Relaxed structures from a DFT study of Os on Pt's site at the 1/2⟨110⟩ 60° dislocation in Pt (Fm-3m)

They can include metastable forms and reference structures, such as a clean host or a free molecule. Learned potentials proposed many of the starting structures, and made any amorphous part.

The defect in the dipole's cell (OsPt629), relaxed in PBEsol with the first 417 atoms held:
630
Lattice="42.2779 0 -0.6929 1.1936 27.1104 0.6847 0 0 8.3149" pbc="T T T"
Pt 19.886 1.14 -0.294
Pt 40.86 10.074 -0.264
Pt 42.398 12.442 -0.335
Pt 14.929 1.365 -0.198
Pt 28.166 5.28 -0.194
Pt 23.306 5.441 -0.23
Pt 25.012 7.633 -0.173
Pt 39.349 7.726 -0.17
Pt 36.134 9.88 -0.16
Pt 41.211 3.319 -0.053
Pt 37.839 5.403 -0.083
Pt 29.799 7.508 -0.136
Pt 34.577 7.553 -0.115
Pt 31.403 9.778 -0.118
Pt 26.667 9.852 -0.117
Pt 23.578 12.271 -0.046
Pt 20.491 14.74 0.061
Pt 22.11 16.962 0.119
Pt 6.497 8.136 0.16
Pt 19.104 19.406 0.208
Pt 20.867 21.591 0.25
Pt 3.283 10.302 0.276
Pt 22.611 23.738 0.27
Pt 1.832 7.935 0.397
Pt 19.376 26.111 0.375
Pt 3.902 3.552 0.641
Pt 0.425 5.613 0.55
Pt 2.385 1.282 0.67
Pt 5.384 5.79 0.67
Pt 7.409 1.505 0.841
Pt 22.359 1.022 1.047
Pt 17.409 1.259 1.143
Pt 24.053 3.176 1.091
Pt 12.444 1.446 1.191
Pt 19.124 3.394 1.151
Pt 9.064 3.68 1.159
Pt 30.59 5.237 1.244
Pt 25.738 5.352 1.16
Pt 20.866 5.542 1.173
Pt 15.929 5.752 1.247
Pt 27.405 7.556 1.227
Pt 22.625 7.728 1.214
Pt 41.734 7.829 1.162
Pt 38.498 9.97 1.181
Pt 14.135 3.605 1.255
Pt 35.419 5.313 1.308
Pt 40.266 5.507 1.277
Pt 10.762 5.854 1.346
Pt 32.19 7.507 1.269
Pt 36.963 7.631 1.253
Pt 17.899 7.949 1.26
Pt 13.284 8.148 1.343
Pt 29.034 9.793 1.27
Pt 33.769 9.811 1.255
Pt 24.306 9.941 1.27
Pt 19.616 10.17 1.302
Pt 25.925 12.167 1.324
Pt 42.171 1.156 1.377
Pt 8.763 8.133 1.436
Pt 14.958 10.408 1.369
Pt 21.236 12.392 1.36
Pt 16.558 12.638 1.411
Pt 22.828 14.614 1.423
Pt 2.049 26.11 1.411
Pt 7.009 26.345 1.436
Pt 10.299 10.499 1.458
Pt 11.866 12.784 1.473
Pt 18.149 14.861 1.467
Pt 13.451 15.044 1.499
Pt 8.742 15.061 1.545
Pt 19.773 17.083 1.526
Pt 15.062 17.283 1.539
Pt 10.327 17.362 1.539
Pt 7.154 19.589 1.536
Pt 3.893 21.74 1.505
Pt 8.726 21.892 1.52
Pt 5.439 24.047 1.453
Pt 5.625 10.413 1.583
Pt 7.17 12.741 1.56
Pt 4.032 14.919 1.631
Pt 5.595 17.263 1.58
Pt 21.477 19.298 1.577
Pt 2.381 19.417 1.591
Pt 16.719 19.502 1.596
Pt 11.931 19.631 1.558
Pt 13.566 21.857 1.617
Pt 10.327 24.161 1.561
Pt 4.186 8.041 1.68
Pt 0.937 10.184 1.742
Pt 2.468 12.557 1.679
Pt 18.426 21.693 1.653
Pt 20.14 23.853 1.695
Pt 15.229 24.049 1.711
Pt 21.849 25.993 1.715
Pt 11.971 26.372 1.709
Pt 16.908 26.219 1.792
Pt 2.878 5.714 1.933
Pt 1.406 3.435 2.005
Pt 4.893 1.414 2.082
Pt 6.46 3.672 2.175
Pt 42.398 12.442 2.437
Pt 19.886 1.14 2.478
Pt 9.943 1.492 2.474
Pt 21.594 3.28 2.498
Pt 23.306 5.441 2.541
Pt 40.859 10.074 2.507
Pt 14.929 1.365 2.573
Pt 16.637 3.508 2.587
Pt 28.166 5.28 2.577
Pt 18.411 5.65 2.59
Pt 8.079 5.824 2.644
Pt 29.799 7.508 2.636
Pt 25.012 7.633 2.599
Pt 39.349 7.726 2.602
Pt 20.252 7.835 2.617
Pt 36.134 9.88 2.612
Pt 41.211 3.319 2.719
Pt 11.615 3.668 2.662
Pt 37.839 5.403 2.688
Pt 13.394 5.828 2.683
Pt 34.577 7.553 2.657
Pt 15.576 8.061 2.684
Pt 31.403 9.778 2.654
Pt 26.667 9.852 2.654
Pt 21.955 10.049 2.667
Pt 17.285 10.295 2.717
Pt 23.578 12.271 2.726
Pt 11.017 8.177 2.773
Pt 12.629 10.482 2.798
Pt 18.898 12.518 2.77
Pt 14.214 12.732 2.826
Pt 20.491 14.74 2.833
Pt 2.986 23.939 2.84
Pt 4.534 26.236 2.789
Pt 6.497 8.136 2.932
Pt 7.97 10.47 2.898
Pt 9.519 12.784 2.899
Pt 15.803 14.967 2.87
Pt 11.096 15.078 2.904
Pt 22.11 16.962 2.891
Pt 17.423 17.193 2.923
Pt 7.96 17.331 2.938
Pt 12.695 17.344 2.923
Pt 4.767 19.512 2.939
Pt 9.541 19.634 2.925
Pt 6.312 21.83 2.886
Pt 11.142 21.902 2.95
Pt 7.883 24.131 2.87
Pt 9.486 26.403 2.935
Pt 3.283 10.302 3.048
Pt 4.817 12.664 3.001
Pt 6.387 15.004 2.968
Pt 3.231 17.173 3.01
Pt 19.104 19.406 2.98
Pt 14.325 19.58 2.967
Pt 20.867 21.591 3.021
Pt 15.994 21.783 3.035
Pt 22.611 23.738 3.042
Pt 12.779 24.121 3.044
Pt 1.679 14.814 3.077
Pt 17.681 23.958 3.103
Pt 19.376 26.111 3.147
Pt 1.832 7.935 3.169
Pt 14.443 26.308 3.173
Pt 0.425 5.613 3.322
Pt 2.385 1.282 3.441
Pt 3.902 3.552 3.412
Pt 5.385 5.79 3.442
Pt 7.409 1.505 3.613
Pt 22.359 1.022 3.818
Pt 17.409 1.259 3.915
Pt 24.053 3.176 3.863
Pt 19.124 3.394 3.923
Pt 9.064 3.68 3.931
Pt 25.738 5.352 3.931
Pt 20.866 5.543 3.944
Pt 41.734 7.829 3.933
Pt 12.444 1.446 3.963
Pt 14.135 3.605 4.027
Pt 30.59 5.237 4.016
Pt 40.266 5.507 4.048
Pt 15.929 5.752 4.018
Pt 32.19 7.507 4.04
Pt 27.405 7.556 3.998
Pt 36.963 7.631 4.025
Pt 22.625 7.728 3.986
Pt 17.9 7.949 4.032
Pt 29.034 9.793 4.042
Pt 33.769 9.811 4.026
Pt 24.306 9.941 4.042
Pt 38.498 9.97 3.953
Pt 42.171 1.156 4.149
Pt 35.419 5.313 4.079
Pt 10.763 5.854 4.118
Pt 13.284 8.148 4.114
Pt 19.616 10.17 4.074
Pt 14.958 10.408 4.14
Pt 25.925 12.167 4.095
Pt 21.236 12.392 4.132
Pt 8.763 8.133 4.208
Pt 10.299 10.499 4.23
Pt 16.558 12.638 4.183
Pt 11.866 12.784 4.245
Pt 22.828 14.614 4.195
Pt 18.149 14.861 4.239
Pt 5.439 24.047 4.225
Pt 2.049 26.11 4.182
Pt 7.009 26.345 4.208
Pt 7.17 12.741 4.331
Pt 13.451 15.044 4.271
Pt 8.742 15.061 4.316
Pt 19.773 17.083 4.298
Pt 15.062 17.283 4.311
Pt 10.327 17.362 4.311
Pt 21.477 19.298 4.349
Pt 7.153 19.589 4.308
Pt 11.931 19.631 4.33
Pt 3.893 21.74 4.277
Pt 8.726 21.892 4.292
Pt 10.327 24.161 4.332
Pt 5.625 10.413 4.355
Pt 2.468 12.557 4.45
Pt 4.032 14.919 4.403
Pt 5.595 17.263 4.352
Pt 2.381 19.417 4.362
Pt 16.719 19.502 4.367
Pt 18.426 21.693 4.425
Pt 13.566 21.857 4.389
Pt 4.186 8.041 4.452
Pt 0.937 10.184 4.514
Pt 20.14 23.853 4.467
Pt 15.229 24.049 4.482
Pt 21.849 25.992 4.487
Pt 11.971 26.372 4.48
Pt 16.908 26.219 4.564
Pt 2.878 5.714 4.705
Pt 1.406 3.435 4.777
Pt 4.894 1.414 4.854
Pt 6.46 3.672 4.947
Pt 19.886 1.14 5.25
Pt 9.943 1.492 5.246
Pt 42.398 12.442 5.208
Pt 14.929 1.365 5.345
Pt 21.594 3.28 5.27
Pt 28.166 5.28 5.349
Pt 23.306 5.441 5.313
Pt 40.859 10.074 5.279
Pt 16.638 3.508 5.359
Pt 11.615 3.668 5.433
Pt 18.412 5.65 5.362
Pt 8.079 5.824 5.416
Pt 29.799 7.508 5.408
Pt 25.012 7.633 5.37
Pt 34.577 7.553 5.428
Pt 39.349 7.726 5.373
Pt 20.252 7.835 5.389
Pt 31.403 9.778 5.425
Pt 26.667 9.852 5.426
Pt 36.134 9.88 5.384
Pt 21.955 10.049 5.439
Pt 41.211 3.319 5.491
Pt 37.839 5.403 5.46
Pt 13.394 5.828 5.455
Pt 15.576 8.061 5.456
Pt 11.017 8.177 5.545
Pt 17.285 10.295 5.489
Pt 23.578 12.271 5.498
Pt 18.898 12.518 5.542
Pt 12.629 10.482 5.569
Pt 14.214 12.732 5.597
Pt 20.491 14.74 5.604
Pt 15.803 14.967 5.641
Pt 2.986 23.939 5.612
Pt 7.883 24.131 5.642
Pt 4.534 26.236 5.56
Pt 6.497 8.136 5.703
Pt 7.97 10.47 5.67
Pt 9.519 12.784 5.67
Pt 6.387 15.004 5.739
Pt 11.096 15.078 5.675
Pt 22.11 16.962 5.663
Pt 17.423 17.193 5.695
Pt 7.96 17.331 5.71
Pt 12.695 17.344 5.695
Pt 4.767 19.512 5.711
Pt 9.541 19.634 5.697
Pt 14.325 19.58 5.739
Pt 6.312 21.83 5.658
Pt 11.142 21.902 5.722
Pt 9.486 26.403 5.706
Pt 3.283 10.302 5.819
Pt 4.817 12.664 5.772
Pt 1.679 14.814 5.848
Pt 3.231 17.173 5.782
Pt 19.104 19.406 5.751
Pt 20.867 21.591 5.793
Pt 15.994 21.783 5.807
Pt 22.61 23.738 5.813
Pt 12.779 24.121 5.815
Pt 1.832 7.935 5.94
Pt 17.68 23.958 5.875
Pt 19.376 26.111 5.919
Pt 14.443 26.308 5.944
Pt 0.425 5.613 6.093
Pt 2.385 1.282 6.213
Pt 3.902 3.552 6.184
Pt 5.385 5.79 6.213
Pt 7.409 1.505 6.384
Pt 22.359 1.022 6.59
Pt 24.053 3.176 6.634
Pt 17.409 1.259 6.687
Pt 12.444 1.446 6.735
Pt 19.124 3.394 6.695
Pt 9.064 3.68 6.702
Pt 25.738 5.352 6.703
Pt 20.866 5.543 6.716
Pt 41.734 7.829 6.705
Pt 38.498 9.97 6.725
Pt 14.135 3.605 6.798
Pt 30.59 5.237 6.788
Pt 40.266 5.507 6.82
Pt 15.929 5.752 6.79
Pt 32.19 7.507 6.812
Pt 27.405 7.556 6.77
Pt 36.963 7.631 6.797
Pt 22.625 7.728 6.758
Pt 17.9 7.949 6.803
Pt 29.034 9.793 6.814
Pt 33.769 9.811 6.798
Pt 24.306 9.941 6.814
Pt 19.616 10.17 6.846
Pt 42.171 1.156 6.921
Pt 35.419 5.313 6.851
Pt 10.762 5.854 6.889
Pt 13.284 8.148 6.886
Pt 14.958 10.408 6.912
Pt 25.925 12.167 6.867
Pt 21.236 12.392 6.904
Pt 8.763 8.133 6.98
Pt 10.299 10.499 7.002
Pt 16.558 12.638 6.954
Pt 11.866 12.784 7.017
Pt 22.828 14.614 6.966
Pt 18.149 14.861 7.011
Pt 13.451 15.044 7.042
Pt 3.893 21.74 7.048
Pt 5.439 24.047 6.996
Pt 2.049 26.11 6.954
Pt 7.009 26.345 6.979
Pt 5.625 10.413 7.126
Pt 7.17 12.741 7.103
Pt 8.742 15.061 7.088
Pt 19.773 17.083 7.07
Pt 5.595 17.263 7.123
Pt 15.062 17.283 7.083
Pt 10.327 17.362 7.083
Pt 21.477 19.298 7.12
Pt 2.381 19.417 7.134
Pt 16.719 19.502 7.139
Pt 7.153 19.589 7.08
Pt 11.931 19.631 7.101
Pt 8.726 21.892 7.063
Pt 10.327 24.161 7.104
Pt 4.186 8.041 7.224
Pt 2.468 12.557 7.222
Pt 4.032 14.919 7.174
Pt 18.426 21.693 7.196
Pt 13.566 21.857 7.16
Pt 20.14 23.853 7.239
Pt 0.937 10.184 7.286
Pt 15.229 24.049 7.254
Pt 21.849 25.992 7.259
Pt 16.908 26.219 7.336
Pt 11.971 26.372 7.252
Pt 1.406 3.435 7.549
Pt 2.878 5.714 7.477
Pt 4.893 1.414 7.625
Pt 6.46 3.672 7.718
Pt 9.943 1.492 8.018
Pt 21.594 3.28 8.042
Pt 16.637 3.508 8.131
Pt 18.411 5.65 8.134
Pt 11.615 3.668 8.205
Pt 8.079 5.824 8.187
Pt 13.393 5.828 8.227
Pt 20.252 7.835 8.16
Pt 15.576 8.061 8.227
Pt 21.955 10.049 8.211
Pt 11.017 8.177 8.317
Pt 17.285 10.295 8.261
Pt 12.629 10.482 8.341
Pt 18.898 12.518 8.314
Pt 4.533 26.236 8.332
Pt 7.97 10.47 8.442
Pt 14.214 12.732 8.369
Pt 9.519 12.784 8.442
Pt 15.803 14.967 8.413
Pt 11.096 15.078 8.447
Pt 6.312 21.83 8.429
Pt 2.986 23.939 8.384
Pt 7.883 24.131 8.414
Pt 4.817 12.664 8.544
Pt 6.387 15.004 8.511
Pt 17.423 17.193 8.467
Pt 7.96 17.331 8.482
Pt 12.695 17.344 8.467
Pt 4.767 19.512 8.483
Pt 9.541 19.634 8.468
Pt 14.325 19.58 8.511
Pt 11.142 21.902 8.493
Pt 9.485 26.403 8.478
Pt 1.679 14.814 8.62
Pt 3.231 17.173 8.554
Pt 15.994 21.783 8.578
Pt 17.68 23.958 8.647
Pt 12.779 24.121 8.587
Pt 14.443 26.308 8.716
Pt 24.827 0.909 -0.362
Pt 29.754 0.77 -0.312
Pt 26.501 3.083 -0.288
Pt 39.26 14.582 -0.25
Pt 31.397 2.99 -0.174
Pt 37.695 12.224 -0.207
Pt 34.723 0.804 -0.067
Pt 33.006 5.252 -0.105
Pt 28.279 12.091 -0.076
Pt 32.987 12.086 -0.121
Pt 34.558 14.413 -0.129
Pt 36.103 16.739 -0.147
Pt 39.681 1.02 0.011
Pt 36.298 3.095 -0.04
Pt 29.864 14.352 -0.045
Pt 25.169 14.496 0.012
Pt 31.435 16.654 -0.021
Pt 32.971 19.065 0.002
Pt 26.769 16.726 0.061
Pt 28.441 18.985 0.102
Pt 31.04 21.278 0.109
Pt 23.829 19.185 0.168
Pt 25.809 21.38 0.186
Pt 27.602 23.52 0.19
Pt 32.676 23.453 0.209
Pt 29.289 25.681 0.246
Pt 24.327 25.872 0.283
Pt 36.147 21.36 0.421
Pt 34.295 25.677 0.46
Pt 37.764 23.567 0.693
Pt 39.328 25.839 0.732
Pt 42.789 23.818 0.779
Pt 41.288 21.527 0.853
Pt 27.291 0.818 1.026
Pt 39.899 19.207 1.028
Pt 28.945 3.022 1.134
Pt 40.048 12.328 1.118
Pt 41.608 14.701 1.066
Pt 32.228 0.764 1.184
Pt 35.34 12.14 1.227
Pt 36.908 14.476 1.201
Pt 38.45 16.827 1.161
Pt 33.849 3.016 1.295
Pt 30.635 12.062 1.291
Pt 32.213 14.367 1.301
Pt 33.758 16.69 1.31
Pt 35.252 19.009 1.31
Pt 37.204 0.901 1.387
Pt 38.75 3.2 1.351
Pt 27.515 14.402 1.371
Pt 29.1 16.651 1.407
Pt 30.71 18.955 1.45
Pt 24.441 16.839 1.48
Pt 26.152 19.074 1.523
Pt 28.359 21.304 1.533
Pt 33.581 21.313 1.524
Pt 23.319 21.483 1.605
Pt 30.127 23.462 1.56
Pt 25.099 23.621 1.615
Pt 26.809 25.759 1.639
Pt 0.87 17.071 1.687
Pt 31.785 25.649 1.681
Pt 35.219 23.519 1.835
Pt 36.832 25.734 2.035
Pt 41.836 25.977 2.123
Pt 38.809 21.427 2.181
Pt 40.308 23.693 2.166
Pt 42.273 19.318 2.337
Pt 24.827 0.91 2.409
Pt 29.75 0.783 2.458
Pt 26.502 3.083 2.484
Pt 39.259 14.581 2.522
Pt 40.795 16.959 2.459
Pt 37.562 19.085 2.542
Pt 31.398 2.993 2.598
Pt 37.695 12.22 2.566
Pt 34.557 14.402 2.643
Pt 36.102 16.725 2.631
Pt 34.728 0.809 2.704
Pt 36.3 3.096 2.73
Pt 33.006 5.252 2.666
Pt 28.279 12.092 2.695
Pt 32.987 12.084 2.65
Pt 29.865 14.353 2.726
Pt 39.689 1.026 2.782
Pt 25.169 14.497 2.784
Pt 31.432 16.641 2.751
Pt 26.769 16.727 2.833
Pt 32.972 19.009 2.794
Pt 28.441 18.985 2.874
Pt 23.83 19.186 2.94
Pt 30.988 21.28 2.895
Pt 1.464 21.638 2.912
Pt 25.811 21.382 2.959
Pt 27.615 23.517 2.966
Pt 32.675 23.477 3.008
Pt 29.303 25.68 3.022
Pt 24.328 25.872 3.055
Pt 36.254 21.378 3.213
Pt 34.308 25.686 3.227
Pt 37.817 23.59 3.462
Pt 39.354 25.852 3.504
Pt 41.299 21.528 3.626
Pt 42.795 23.819 3.552
Pt 27.292 0.821 3.798
Pt 41.608 14.701 3.837
Pt 39.898 19.213 3.804
Pt 28.947 3.022 3.911
Pt 40.048 12.328 3.89
Pt 38.449 16.833 3.934
Pt 32.237 0.77 3.953
Pt 35.34 12.138 4.002
Pt 36.909 14.477 3.973
Pt 33.852 3.019 4.067
Pt 38.754 3.203 4.123
Pt 30.634 12.062 4.063
Pt 27.515 14.402 4.143
Pt 32.213 14.364 4.075
Pt 33.761 16.688 4.087
Pt 35.257 19.027 4.061
Pt 37.216 0.91 4.16
Pt 29.1 16.652 4.18
Pt 30.708 18.96 4.22
Pt 24.441 16.839 4.251
Pt 26.152 19.075 4.293
Pt 28.413 21.309 4.313
Pt 33.707 21.341 4.341
Pt 30.161 23.46 4.348
Pt 23.328 21.485 4.379
Pt 25.106 23.623 4.386
Pt 26.813 25.762 4.408
Pt 0.87 17.071 4.459
Pt 31.801 25.656 4.461
Pt 35.278 23.556 4.58
Pt 36.858 25.752 4.807
Pt 40.309 23.691 4.942
Pt 41.839 25.977 4.897
Pt 38.796 21.43 4.963
Pt 42.272 19.318 5.109
Pt 29.758 0.772 5.228
Pt 24.827 0.91 5.18
Pt 40.796 16.959 5.229
Pt 26.502 3.084 5.256
Pt 37.695 12.224 5.338
Pt 39.26 14.583 5.293
Pt 37.551 19.1 5.321
Pt 31.4 2.991 5.37
Pt 33.006 5.253 5.438
Pt 32.987 12.085 5.423
Pt 34.559 14.413 5.413
Pt 36.102 16.747 5.404
Pt 34.736 0.815 5.478
Pt 36.303 3.099 5.503
Pt 28.278 12.092 5.467
Pt 29.865 14.354 5.497
Pt 31.435 16.651 5.52
Pt 39.687 1.023 5.556
Pt 25.17 14.496 5.556
Pt 26.768 16.726 5.605
Pt 28.438 18.985 5.641
Pt 32.975 19.046 5.567
Pt 23.831 19.185 5.71
Pt 31.175 21.283 5.68
Pt 25.833 21.383 5.725
Pt 1.463 21.637 5.687
Pt 27.618 23.522 5.732
Pt 32.736 23.47 5.79
Pt 29.3 25.682 5.789
Pt 24.328 25.872 5.826
Pt 36.172 21.391 5.989
Pt 34.319 25.7 5.999
Pt 37.787 23.58 6.242
Pt 42.79 23.818 6.325
Pt 39.338 25.845 6.281
Pt 41.285 21.528 6.399
Pt 27.291 0.822 6.569
Pt 41.608 14.701 6.609
Pt 39.897 19.21 6.574
Pt 32.236 0.767 6.728
Pt 28.948 3.019 6.68
Pt 40.049 12.328 6.661
Pt 36.907 14.484 6.744
Pt 38.452 16.833 6.702
Pt 33.851 3.018 6.839
Pt 30.635 12.064 6.835
Pt 35.339 12.144 6.772
Pt 32.212 14.368 6.845
Pt 37.209 0.906 6.932
Pt 38.754 3.203 6.896
Pt 27.516 14.402 6.915
Pt 33.762 16.693 6.856
Pt 35.24 19.061 6.854
Pt 29.101 16.65 6.951
Pt 24.441 16.839 7.023
Pt 30.694 18.956 6.986
Pt 26.152 19.074 7.066
Pt 28.381 21.304 7.077
Os 33.635 21.321 7.089
Pt 23.326 21.484 7.147
Pt 30.127 23.459 7.102
Pt 0.87 17.072 7.23
Pt 25.101 23.62 7.155
Pt 31.785 25.656 7.227
Pt 26.808 25.762 7.179
Pt 35.188 23.504 7.365
Pt 36.817 25.727 7.58
Pt 38.782 21.422 7.731
Pt 40.293 23.687 7.713
Pt 41.83 25.974 7.668
Pt 42.272 19.318 7.88
Pt 40.796 16.957 8.001
Pt 37.554 19.083 8.09
Pt 1.46 21.637 8.457
